Task: estimate the PBE0-D3(BJ) on r2SCAN+rVV10 geometries result for the reaction Zr-O + H2O → Zr-OH + H-O of one molecule with one Zr-O bond in ZrSiO4 with an amorphous structure (at one 1.99 Å bond picked as typical, with the attacked Zr bonded to 8 O, and the leaving O to 1 Si and 1 Zr at an angle of 160° to the bond) (remark: a learned potential made the glass).
Answer: calculated zone-center band gap of the bare supercell before adding the molecule 6.26 eV and calculated HOMO–LUMO gap of the reactant-complex cell at Γ 6.33 eV